Crystal, Symmetry, System, Functional, Result, expt.
MgAl3As3Te, P3m1, (01-12) surface, r²SCAN+rVV10, surface energy σ 0.76 J/m2, -
orthorhombic La2Th, #71, -, "RPA on RPBE's orbitals, for r²SCAN+rVV10's lowest face", RPA surface energy 0.93 J/m2, -
alamosite (PbSiO3), -, -, HSE06, computed bandgap energy 4.30 eV, -
monoclinic Zr32N43, #12, -, r2SCAN, modulus of rigidity 109 GPa; elastic modulus 276 GPa, -
tetragonal KBa2MgMn4As5, #99, -, r²SCAN+rVV10, computed bandgap energy 0.60 eV, -
monoclinic Bi2AsS2, #12, -, r²SCAN+rVV10, magnetic moment per atom 0.00 μB/atom, -
Li17Si12, I-43m, -, r2SCAN, magnetic moment per atom 0.00 μB/atom, -
Ca9Si4O16(O2), P21/c, -, HSE06, computed lowest direct bandgap 4.68 eV; density 2.95 g/cm³; energy relative to the most stable decomposition products 34 meV atom⁻¹, -
trigonal V2Mn, #164, -, r2SCAN, maximum local magnetic moment 2.23 μB; magnetic polarization J 0.00 T; abs(P(EF)) 0.00 %, -
monoclinic Ti5O6, #9, -, r²SCAN+U, formation energy -2.82 eV per atom, -
rock-salt TiC, #225, -, "r²SCAN, for its lowest face", surface energy γ 1.78 J/m2; work function 4.61 eV, work function 3.5 eV
monoclinic BaPbS2(100) slab, #14, -, r2SCAN, surface energy σ 0.31 J/m2, -
cubic Ni2P, #225, -, r2SCAN, modulus of rigidity 62 GPa; elastic modulus 169 GPa, -
Mg4MnTaN6, Cm, -, r2SCAN, modulus of rigidity 56 GPa; elastic modulus 147 GPa, -
tetragonal Sr5TaSbN4, #129, -, r²SCAN+rVV10, density 5.21 g/cm³; energy relative to the most stable decomposition products 295 meV atom⁻¹; energy of cohesion 4.62 eV per atom, -
cubic BaNiSi, #198, -, r2SCAN, formation energy -0.51 eV per atom, -